First-principles data

With HSE06, we obtain for Fe6BSi2 [No. 189] a computed VBM–CBM gap of 0.00 eV.
Calculations on the (010) surface of Rh2Si [Pnma] (7.8 Å film) with PBEsol yield an electronic DOS in a window of about ±0.2 eV centered on the Fermi energy of 0.846 states/eV per atom.
Calculations on the point defect Ru_Ir in IrPt2 [No. 164] (1-in-9 replacement) with SCAN+rVV10 yield an electronic DOS in a window of about ±0.4 eV centered on the Fermi energy of 1.280 states/eV per atom.
Calculations on RbK2TeH [P4/mmm] with LDA yield a computed largest energy gap near the Fermi level of 2.474 eV and a computed E_LUMO − E_HOMO of 2.474 eV.
With r2SCAN, we obtain for the point defect Bi_As (site 1 of 3) in Ca2MnNi3As4 [No. 21] (1-in-12 replacement) an electronic DOS in a window of about ±0.4 eV centered on the Fermi energy of 0.412 states/eV per atom, a spin polarization near the Fermi level of 14.65 %, a net magnetic moment of the simulation cell (spin only) of 11.13 μB and a largest local spin magnetic moment μ_spin of 3.726 μB.
With MACE-MPA-0 (machine-learned potential), we obtain for a neutral Ni vacancy in V2CoNiSi2 [R-3m] (24-atom cell, from the pure elements) (remark: doubtful: it relaxed to a cell whose proportions differ from the given one's by over 8%) an E_form of 0.24 eV.
With PBEsol, we obtain for CuHfNS [No. 166] an electron band mass of 0.79 m₀.
Calculations on CsAsS3 [No. 71] with HSE06 yield a bulk modulus B of 7 GPa.
With r2SCAN, we obtain for the point defect Sb_Ni in CrB-type NiB (1-in-12 replacement) a lattice parameter a of 3.096 angstrom, a cell length b of 7.342 angstrom, a lattice parameter c of 3.001 angstrom, a mean dopant-site bond length (CN = 7) of 2.346 angstrom and a change in cell volume per atom of 7.971 %.
With LDA, we obtain for the (11-20) surface of LiGeBiTe3 [P3m1] (8.5 Å film) an electron affinity χ of 4.01 eV.
Calculations on Ti2VMoC4 [No. 160] with PBEsol yield a bulk modulus B of 305 GPa.
With HSE06, we obtain for normal spinel Mg2SnO4 [Fd-3m] a crystallographic density Dx of 4.891 g cm⁻³, a mean distance to the closest neighbouring atom of 1.996 angstrom, a lattice parameter a of 8.565 angstrom and a Sn–neighbour distance averaged over the 4 closest atoms of 1.963 angstrom. In experiments on it, the density is 4.74 g/cm³ and a = 8.58 Å (spinel).
Calculations on a (100)-oriented film of LaPtAuSi2 (slab thickness of about 11 Å, indexed in the ordered cell, Au atoms nearest the surface replaced with Zn) with r2SCAN yield a work function Φ of 4.08 eV.
Calculations on Ge4Sb4S5Te5 [P1] with HSE06 (remark: doubtful: the k-points may have missed a band edge, or a crossing of bands) yield a computed E_LUMO − E_HOMO of 0.161 eV.
With PET-OMat-S (machine-learned potential), we obtain for HfZr3Ni4Ge4 [No. 6] a mean atomic volume of 15.6 Å3/atom.
With PBEsol, we obtain for CaSe [No. 194] a computed VBM–CBM gap of 2.30 eV. As measured, CaSe (phase not stated) has a band gap of 3.85 eV (2 K, indirect, X-Γ).
With HSE06, we obtain for the (11-20) facet of Mo3Ru5 [No. 187] (d_slab = 4.1 Å) a work function Φ of 3.97 eV.
With PET-MAD-S 1.6 (machine-learned potential), we obtain for the neutral point defect N_i in Ga8N3P3Sb2 [No. 6] (32-atom supercell, referenced to the pure elements) an E_form of 1.18 eV.
With r2SCAN, we obtain for the point defect Mn_Mg in Mg4Rh7As6 [No. 229] (1-in-8 replacement) a substitution energy of 0.71 eV.
With PBEsol, we obtain for the point defect Bi_Te (4-fold site) in Sc4GeTe4 [No. 12] (1-in-24 replacement) a substitution energy of 1.85 eV.
Calculations on Bi2In2Sb2Se9 [No. 12] with r2SCAN+D3(BJ) yield a formation energy from the elements of -0.46 eV atom⁻¹.
Calculations on InGa3AlP5 [Cm] with MS-B86bl yield a computed direct band gap of 1.745 eV.
With r2SCAN, we obtain for a vanadium-on-W substitution in W4Mo5 [No. 139] (doped with 12.5% vanadium) an electronic DOS in a window of about ±0.4 eV centered on the Fermi energy of 0.516 states/eV per atom.
Calculations on the point defect I_Te (site 2 of 2) in mitrofanovite Pt3Te4 [No. 166] (1-in-16 replacement) with r2SCAN+D3(BJ) yield a lattice parameter a of 3.995 angstrom, a lattice parameter c of 36.08 angstrom, a mean dopant-site bond length (CN = 3) of 2.780 angstrom and a change in cell volume per atom of 0.707 %.